DFT results

| formula | symmetry | case | method | remark | magnetic moment [μB per atom] | experiment |
|---|---|---|---|---|---|---|
| KOsF6 | R-3 | - | AM05 | - | 0.38 | - |
| Ag1 Ti1 | Pmma, no. 51 | (010) plane strained biaxially by -1.2% | DFT-HSE06 | - | 0.76 | - |
| Cr1 F6 Rb1 | R-3, no. 148 | under biaxial strain of -3.6% in the (0001) plane, other dimensions fixed | HSEsol | - | 0.12 | - |
| Fe1 O3 Y1 | R-3c, no. 167 | - | DFT (LDA) | - | 0.20 | - |
| Gd2 Mn1 Ni2 | Immm, no. 71 | - | DFT-r2SCAN | - | 2.23 | - |
| Na2 Ni1 O2 Se2 Sr2 | I4/mmm, no. 139 | - | DFT-r2SCAN | - | 0.20 | - |
| Ca1 Ni4 O8 | R-3m, no. 166 | (0001) plane strained biaxially by +0.5% | DFT-r2SCAN | - | 0.15 | - |
| Al1 Ni1 Zn1 | P42/mmc, no. 131 | constrained to the NiZnGa lattice | DFT (LDA) | - | 0.00 | - |
| Ir2Ni | P-3m1 | +2% uniaxial strain along [11-20], other dimensions held | DFT (LDA) | - | 0.00 | - |
| Fe1 Ga1 In1 Mn1 | Pmmm, no. 47 | under biaxial strain of -3% in the (010) plane, other dimensions fixed | DFT-PBEsol | - | 1.10 | - |
| Ag1 Co1 Ni1 | I4mm, no. 107 | - | DFT-r2SCAN | - | 0.86 | - |
| Sn1 Te4 V1 | P-6m2, no. 187 | - | optB86b-vdW | - | 0.15 | - |
| Fe5 Hf1 S6 | P-31m, no. 162 | - | AM05 | not the ground state | 0.50 | - |
| C1 Cr1 N2 Nb2 | Immm, no. 71 | under biaxial strain of +3% in the (010) plane, other dimensions fixed | DFT-r2SCAN | - | 0.00 | - |
| Fr2MoOI5 | I4mm | -1.5% uniaxial strain along [110] | DFT-PBEsol | not the ground state | 0.11 | - |
| ilmenite-type MnNiO3 | - | - | vdW-DF-cx | - | 0.20 | saturation moment per atom = 0.088 μB (298 K, room temperature, not ground state) |
| paramontroseite VO2 | Pnma, no. 62 | (010) plane strained biaxially by -1.2% | DFT-HSE06 | - | 0.33 | - |
| Ag2 Cu1 Rh1 | P4mm, no. 99 | - | DFT-HSE06 | - | 0.22 | - |
| Rh2Cu3 | I4/mmm | at 16 GPa | r2SCAN+D3(BJ)-ATM | doubtful | 0.30 | - |
| Al1 Co2 Ta1 | Fm-3m, no. 225 | - | SCAN | - | 0.50 | saturation moment per atom = 0.375 μB (L2_1) |
| Al2 Fe3 Pb1 | P-6m2, no. 187 | - | DFT (LDA) | - | 0.91 | - |
| C2 Fe1 N2 S2 | C2/m, no. 12 | under uniaxial strain of -0.75% in the [100] direction | rVV10 | not the ground state | 0.57 | - |
| Fe3 Pd1 Pt2 | P4/mmm, no. 123 | - | optPBE-vdW | - | 1.64 | - |
| ScRuNiGa | F-43m | on the lattice of ScRuNiAl | GAM | - | 0.00 | - |
| Fe1 Mn1 Sn2 | Fm-3m, no. 225 | - | DFT-r2SCAN | - | 1.64 | - |
| Fe1 P1 Pd1 | P4/nmm, no. 129 | - | LAK | - | 0.40 | - |
| Gd1 O2 Sc1 | R-3m, no. 166 | 4 GPa | optB86b-vdW+U | - | 1.75 | - |
| Se6 Ti2 V1 | R-3, no. 148 | constrained to the SnTi2Se6 lattice | DFT-PBEsol | - | 0.15 | - |
| Cr1 F6 Sb1 | R-3, no. 148 | +4.5% shear deformation between [1-100] and [0001] | AM05+U | - | 0.38 | - |
| Hf1 Mn1 N2 | P3m1, no. 156 | constrained to the ZnHfN2 lattice | SCAN+rVV10 | - | 1.24 | - |
| Hf1 Se4 V2 | Imma, no. 74 | - | mBEEF | - | 0.00 | - |
| Ba1 Co2 F6 | P-31m, no. 162 | under uniaxial strain of +2.4% in the [11-20] direction | DFT-PBEsol | - | 0.67 | - |